{"formula": "otherwise H-terminated Si(001)-(2×1)", "case": "reaction GeH4(g) → GeH3* + H* (dissociative adsorption) at neighbouring atoms of two dimers in one row (bare Si and bare Si), 2.36 nm² slab cell", "xc": "r2SCAN+rVV10", "remark": "this method missed its lab check on barriers; the saddle may be that of another motion", "E_a from the adsorbed state [eV]": 0.02, "E_TS relative to separated reactants [eV]": -0.13, "reverse barrier [eV]": 2.48}
{"formula": "α-cristobalite SiO2(101) with 4.9 single silanols per nm²", "case": "etch step (*O)SiF3 + H2S(g) → *OH + SiF3(SH)(g) (H2S breaking the last Si-O back bond; once the site has reacted with 2 HF), 1.63 nm² cell", "xc": "HSE06-D3(BJ)//r2SCAN+rVV10", "remark": "r2SCAN+rVV10 missed its lab check on barriers", "E_a (from the adsorbed state) [eV]": 1.90, "TS energy relative to isolated reactants [eV]": 1.41, "backward activation energy E_a,b (adsorbed products as reference) [eV]": 1.20}